DFT results

Compound; Theory; Work of separation (WoS) [J/m2]; Shortest nearest-neighbour distance across the interface [Å]; Interfacial contact potential [eV]
NbIr(110) deposited on Ca(100), fit 3; r2SCAN+rVV10; 2.19; 2.73; 1.74